DFT results

HfSiC2 (space group R3m) by PET-OMat-S+D3(BJ) (machine-learned potential) -> C44 12.25 GPa
Ga4PAs2Sb (space group Pm) by PET-OMat-S (machine-learned potential) -> ΔHf -0.27 eV per atom
W3Ti5 (space group Im-3m) by EAM (force field) -> cell volume per atom 16.8 Å³ per atom
AgLiNa6S4 (space group C2/m) by HSE06@PBE -> calculated band gap 3.44 eV
AlGaNAs (space group Pmm2) by MACE-MPA-0 (machine-learned potential) (remark: doubtful: it relaxed to a cell whose proportions differ from the given one's by over 8%) -> cell volume per atom 16.2 Å³ per atom
Ta2VN3 (space group P-6m2) by GGA-PBEsol -> ρ_calc 12.60 g/cm3, average distance from each atom to its closest neighbor 2.154 Å, a 2.875 Å, unit cell dimension c 8.374 Å, ⟨dNN⟩ (Ta site, 6-fold coordination) 2.199 Å
CdSbInS4 (space group I-4) by GGA-PBEsol -> ΔHf -0.33 eV per atom
Zr2SrBa3O8 (space group Amm2), uniaxially strained by +3% along [001] by rigid-ion Morse (force field) -> cell volume per atom 17.1 Å³ per atom
rock-salt PbTe (space group Fm-3m) by GW (G0W0@PBE) -> calculated lowest direct bandgap 1.086 eV [experiment: smallest direct gap 0.32 eV (rocksalt, 300 K)]
ZrSi2N4 (space group R3m), +3.6% biaxial strain in the (0001) plane by HSE06@PBE -> calculated lowest direct bandgap 3.618 eV
VN (space group P4/nmm) by rSCAN -> ΔHf -1.20 eV per atom [experiment: VN (B1, Fm-3m): formation enthalpy -217.3 kJ/mol]
Sb4PI (space group P4mm) by r²SCAN (remark: doubtful: it includes the strain energy of another functional's geometry) -> ΔHf 0.20 eV per atom
Al2GaN3 (space group Cmcm) by PET-OMat-S (machine-learned potential) -> cell volume per atom 10.5 Å³ per atom
TaSi3C2Ge2 (space group P3m1) by GGA-PBE -> cell volume per atom 14.5 Å³ per atom
Nowotny–Juza ZnLiN by CHGNet 0.3.0 (machine-learned potential) -> arithmetic mean of the Voigt and Reuss shear moduli 35.59 GPa, E_VRH 97.57 GPa, C11 207.8 GPa, C12 84.54 GPa, C44 24.22 GPa, Poisson's ratio (Hill) 0.371
ScBN2 (space group Pmm2) by rev-vdW-DF2 -> effective mass of electrons 0.53 m_0